L11 PtCu, neutral Cu antisite on the Pt site, 32-atom cell, Cu-rich by PET-OMat-S (machine-learned potential) => formation energy E_f 0.0 eV
PdAsSe, (110) film, about 9 Å thick, with Te for the outermost Se by DFT (r2SCAN) => work function Φ 4.8 eV